amorphous InGaZnO4 of low density (4.75 g/cm³), In atom (neighbours O at 2.07, 2.09, 2.17, 2.18 and 2.28 Å; nearest metal Ga at 3.01 Å; 4.96 Å from the defect) at an O vacancy (charge +1; the missing O was bonded to 2 Ga and 1 Zn; nearest metals Ga at 1.7 Å, Ga at 1.9 Å, Zn at 2.3 Å, Ga at 3.6 Å and In at 3.8 Å)
functional: r2SCAN
remark: a learned potential made the glass; this form is never the stable one in HSE06
local s spin magnetization inside the PAW sphere: 0.005 electrons
p-projected spin density integrated over the atomic PAW sphere: 0.001 electrons
d-projected spin population within the atomic PAW sphere: 0.000 electrons